DFT results

formula & space group & system & theory & remark & result \\
\hline
UTcC₂(001) surface & Pnma, orthorhombic & 11.0 Å film & HSEsol & - & mean density of states in a window of roughly ±0.2 eV centred on E_F 0.632 states/eV per atom \\
Ta2Al & I4/mcm & - & r²SCAN-L & - & mean density of states in a window of roughly ±0.2 eV centred on E_F 0.568 states/eV per atom \\
Ni4Al & I4/m & (001) surface, 7.1 Å film & rVV10 & - & mean density of states in a window of roughly ±0.2 eV centred on E_F 1.614 states/eV per atom \\
VCr₄Al & - & (101) slab, about 8 Å thick, with W for the outermost Cr & HSE & - & mean density of states in a window of roughly ±0.2 eV centred on E_F 0.520 states/eV per atom \\
Nb₃W₄Mo₄ & - & (100) slab, about 14 Å thick (on the ordered crystal's own axes), with Al for the outermost W & HSE & - & mean density of states in a window of roughly ±0.2 eV centred on E_F 0.563 states/eV per atom \\
LaZnGa₃ & - & (100) slab, about 9 Å thick & MVS & doubtful & mean density of states in a window of roughly ±0.2 eV centred on E_F 0.380 states/eV per atom \\
BaPt2Zn4 & - & (100) film, about 8 Å thick (on the ordered crystal's own axes), with Mg for the outermost Zn & GGA-PBEsol & - & mean density of states in a window of roughly ±0.2 eV centred on E_F 0.400 states/eV per atom \\
FeCo3Pd2 & P-3m1 & (10-10) surface, 4.5 Å film & HSEsol & doubtful: the run may have ended in a false, metastable or unconverged electronic or spin state & mean density of states in a window of roughly ±0.2 eV centred on E_F 0.353 states/eV per atom; spin polarisation near the Fermi level -21.21 % \\
Ni₃Si₄(001) surface & C2/m, monoclinic & 13.5 Å film & r²SCAN & - & mean density of states in a window of roughly ±0.2 eV centred on E_F 0.306 states/eV per atom \\
Ta₃TiC₄ & R3̄m, rhombohedral & - & GGA-PBEsol & - & mean density of states in a window of roughly ±0.2 eV centred on E_F 0.298 states/eV per atom \\
BaPt2GeBi & P21/m & (100) surface, 9.5 Å film & HSE12 & - & mean density of states in a window of roughly ±0.2 eV centred on E_F 0.351 states/eV per atom \\
CaGa3Al & I4mm & (100) surface, 13.0 Å film & LDA+SOC & - & mean density of states in a window of roughly ±0.2 eV centred on E_F 0.339 states/eV per atom \\
Y₂PdAuAl₄(010) surface & Amm2, orthorhombic & 4.3 Å film & HSE & - & mean density of states in a window of roughly ±0.2 eV centred on E_F 0.465 states/eV per atom \\
Ta₆CrRu & I4/mmm, tetragonal & - & HSE & - & mean density of states in a window of roughly ±0.2 eV centred on E_F 0.497 states/eV per atom \\
Ir3Pt & I4/mmm & - & GGA-PBEsol & - & mean density of states in a window of roughly ±0.2 eV centred on E_F 1.049 states/eV per atom; mean Fermi speed 4.892 10⁵ m/s \\
IrRh & Pmmn & (100) surface, 12.1 Å film & GGA-PBEsol & doubtful & mean density of states in a window of roughly ±0.2 eV centred on E_F 1.340 states/eV per atom \\
Fe₂Pd₈Au(001) surface & C2/m, monoclinic & 11.8 Å film & HSE12 & - & mean density of states in a window of roughly ±0.2 eV centred on E_F 0.252 states/eV per atom; spin polarisation near the Fermi level -37.65 %; maximum spin magnetic moment on a single atom 3.938 Bohr magnetons \\
HfAgZn & I4mm, tetragonal & - & GGA-PBEsol & - & mean density of states in a window of roughly ±0.2 eV centred on E_F 0.794 states/eV per atom; mean Fermi speed 4.634 10⁵ m/s; modulus of rigidity (Hill average) 35.77 GPa; Young's modulus E in the Hill approximation 97.73 GPa; C11 135.6 GPa; C12 114.0 GPa \\
NaZrS₂(112̄0) surface & R3̄m, rhombohedral & 5.4 Å film & optB88-vdW & - & mean density of states in a window of roughly ±0.2 eV centred on E_F 0.248 states/eV per atom \\
ScPd2Cu & I4/mmm & (100) surface, 8.0 Å film & HSEsol & doubtful & mean density of states in a window of roughly ±0.2 eV centred on E_F 0.370 states/eV per atom \\
Ta₅Mo₄Pt(101) surface & P4/mmm, tetragonal & 9.5 Å film & HISS & - & mean density of states in a window of roughly ±0.2 eV centred on E_F 0.610 states/eV per atom \\
SnSi4C3Ge2 & Imm2 & sheet, 2 layers & r²SCAN+rVV10 & doubtful: differences from other cells or methods may come from unequal k-meshes, smearings or other settings & mean density of states in a window of roughly ±0.2 eV centred on E_F 0.150 states/eV per atom \\
Zr₅TiZn₆(010) surface & Cmmm, orthorhombic & 13.8 Å film & HSE & - & mean density of states in a window of roughly ±0.2 eV centred on E_F 0.378 states/eV per atom \\
molybdenum diphosphide (MoP₂) & Cmc2₁, orthorhombic & - & DFT-LDA & - & mean density of states in a window of roughly ±0.2 eV centred on E_F 0.171 states/eV per atom \\
Ni₂PTe₂ & P6₃/mmc, hexagonal & atomically thin sheet, 2 layers & rVV10 & - & mean density of states in a window of roughly ±0.2 eV centred on E_F 0.616 states/eV per atom \\
BaWFeP2 & I-4m2 & (100) surface, 3.8 Å film & r²SCAN & - & mean density of states in a window of roughly ±0.2 eV centred on E_F 0.496 states/eV per atom; spin polarisation near the Fermi level 16.07 %; maximum spin magnetic moment on a single atom 2.560 Bohr magnetons \\
Ti₅NbZn₆(001) surface & Immm, orthorhombic & 5.9 Å film & GGA-PBEsol & - & mean density of states in a window of roughly ±0.2 eV centred on E_F 1.146 states/eV per atom; spin polarisation near the Fermi level 2.18 % \\
TiMo₂ & P3̄m1, trigonal & - & MS-B86bl & - & mean density of states in a window of roughly ±0.2 eV centred on E_F 1.019 states/eV per atom; mean Fermi speed 4.016 10⁵ m/s \\
AlB2-type hafnium diboride(101̄1) surface & P6/mmm, hexagonal & 19.2 Å film & r²SCAN & - & mean density of states in a window of roughly ±0.2 eV centred on E_F 0.148 states/eV per atom \\
IrPtGe2 & P21/m & (010) surface, 7.4 Å film & WC & - & mean density of states in a window of roughly ±0.2 eV centred on E_F 0.498 states/eV per atom \\
LiMgPtSb(110) surface & F4̄3m, cubic & 4.6 Å film & HSE & - & mean density of states in a window of roughly ±0.2 eV centred on E_F 0.223 states/eV per atom \\
Pt3CuAl2 & P4/mmm & - & TASK & - & mean density of states in a window of roughly ±0.2 eV centred on E_F 0.290 states/eV per atom \\